Ba5SrTi4O14 (Amm2); HSE06; mean distance from Ba to its 9 nearest neighbours 2.791 Å
BaSrVO4 (Cmcm); r2SCAN; mean distance from Ba to its 9 nearest neighbours 2.735 Å
Ba3CoO8SrTi (Amm2); PBEsol; mean distance from Ba to its 9 nearest neighbours 2.730 Å
Ba2Sr2TiCoO8 (Amm2); PBEsol; mean distance from Ba to its 9 nearest neighbours 2.706 Å